First-principles data

costibite (cobalt antimony sulfide), mobile electrons / r²SCAN + spin-orbit coupling (remark: The undoped crystal's own electrons and holes change the coefficient by 10 μV/K or more up to 10²⁰ per cm³ at 300 K, up to 10²⁰ at 600 K and up to 10²¹ at 900 K, and the second set's often at heavier doping and lower temperature too. Those values, of which some even have their sign reversed, hang on the overlap, and on giving electrons and holes the same relaxation time. r2SCAN can close a real gap. HSE06 gives these bands a gap of 0.58 eV) / max. power factor/τ (Seebeck magnitude ≥ 100 μV/K, T = 300 K) 6.5 ×10¹⁰ W/(m K² s)
marcasite-type ruthenium diarsenide / r²SCAN + spin-orbit coupling (remark: The undoped crystal's own electrons and holes change the coefficient by 10 μV/K or more up to 10¹⁸ per cm³ at 600 K and up to 10²⁰ at 900 K, and the second set's often at heavier doping and lower temperature too. Those values hang on the gap, and on giving electrons and holes the same relaxation time. r2SCAN usually makes a gap too narrow. HSE06 gives these bands a gap of 0.97 eV) / carrier concentration n = p in the undoped material at 300 K 5.1e+14 cm⁻³ / carrier concentration n = p in the undoped material at 600 K 6e+17 cm⁻³ / carrier concentration n = p in the undoped material at 900 K 9.2e+18 cm⁻³